DFT results

CaGa2GeTe (P63mc)
functional: PET-MAD-S 1.6 (machine-learned potential)
bulk modulus K: 46 GPa